{"compound": "ReF5···CH3F product complex formed by gas-phase abstraction from ReF6 by CH3", "system": "spin multiplicity 3", "method": "PBE0-D3(BJ)//ωB97X-D3(BJ) (ωB97X-V for some structures)", "remark": "not checked against measurements; strong spin-orbit coupling is left out", "enthalpy relative to the separated reactants at 298 K [kJ mol⁻¹]": -148.5}
{"compound": "prereaction complex for gas-phase formation of Al(CH3)F2 and CH4 from Al(CH3)2F and HF by protonolysis", "system": "multiplicity = 1", "method": "PW6B95-D3(BJ)//ωB97X-D3(BJ)", "remark": "not checked against measurements", "enthalpy relative to the separated reactants at 298 K [kJ mol⁻¹]": -46.9}
{"compound": "the product complex of the gas-phase ligand exchange TiHCpCl2 + AlH3 → TiH2CpCl + AlH2Cl", "system": "singlet", "method": "PBE0-D3(BJ)//ωB97X-D3(BJ)", "remark": "not checked against measurements", "enthalpy relative to the separated reactants at 298 K [kJ mol⁻¹]": -150.2}
{"compound": "intermediate of the gas-phase oxidative addition Ru(chd)(CO)2 + PH3 → RuH(PH2)(chd)(CO)2", "system": "singlet, with both the old and the new bonds; chd: 1,3-cyclohexadiene", "method": "PW6B95-D3(BJ)//ωB97X-D3(BJ)", "remark": "not checked against measurements", "enthalpy relative to the separated reactants at 298 K [kJ mol⁻¹]": -61.1}
{"compound": "prereaction complex for gas-phase formation of RhBrCl2 and HCl from RhCl3 and HBr by protonolysis", "system": "multiplicity = 1", "method": "PW6B95-D3(BJ)//ωB97X-D3(BJ)", "remark": "not checked against measurements; a ground state's spin is unsure", "enthalpy relative to the separated reactants at 298 K [kJ mol⁻¹]": -48.0}
{"compound": "an intermediate of the gas-phase ligand exchange TaCp(CO)4 + AlCl3 → TaCl(CO)4 + AlCpCl2", "system": "singlet, with both the old and the new bonds", "method": "ωB97M-V//ωB97X-D3(BJ)", "remark": "not checked against measurements", "enthalpy relative to the separated reactants at 298 K [kJ mol⁻¹]": 16.2}
{"compound": "complex of Mo(C2H5)Cl3 with Al(C2H5)2Cl formed when MoCl4 and Al(C2H5)3 exchange ligands in the gas phase", "system": "spin multiplicity 3", "method": "PBE0-D3(BJ)//ωB97X-D3(BJ)", "remark": "not checked against measurements", "enthalpy relative to the separated reactants at 298 K [kJ mol⁻¹]": -184.2}
{"compound": "product complex of the gas-phase ligand exchange Cu(dmap)2 + AlH(CH3)2 → CuH(dmap) + Al(dmap)(CH3)2", "system": "doublet; dmap: 1-dimethylamino-2-propoxide", "method": "ωB97M-V//ωB97X-D3(BJ)", "remark": "not checked against measurements", "enthalpy relative to the separated reactants at 298 K [kJ mol⁻¹]": -260.5}
{"compound": "the reactant complex of the gas-phase protolysis Al(CH3)F2 + HF → AlF3 + CH4", "system": "singlet", "method": "PW6B95-D3(BJ)//ωB97X-D3(BJ)", "remark": "not checked against measurements", "enthalpy relative to the separated reactants at 298 K [kJ mol⁻¹]": -53.0}
{"compound": "reaction intermediate along the gas-phase insertion pathway from SiHCl3 and GeH2 to GeH3SiCl3", "system": "spin singlet, new bonds made and old ones not yet broken, off-path", "method": "ωB97M-V//ωB97X-D3(BJ)", "remark": "not checked against measurements", "enthalpy relative to the separated reactants at 298 K [kJ mol⁻¹]": -34.8}
{"compound": "pre-reaction complex of the gas-phase oxidative addition RhCl3 + CH3CH2I → Rh(C2H5)Cl3I", "system": "multiplicity = 1", "method": "r2SCAN-D4//ωB97X-D3(BJ)", "remark": "not checked against measurements; a ground state's spin is unsure", "enthalpy relative to the separated reactants at 298 K [kJ mol⁻¹]": -86.6}
{"compound": "reactant complex of the gas-phase abstraction by OH from Ta(N(CH3)2)5, giving Ta(CH3NCH2)(N(CH3)2)4 and H2O", "system": "doublet spin state", "method": "PBE0-D3(BJ)//ωB97X-D3(BJ)", "remark": "not checked against measurements", "enthalpy relative to the separated reactants at 298 K [kJ mol⁻¹]": -215.0}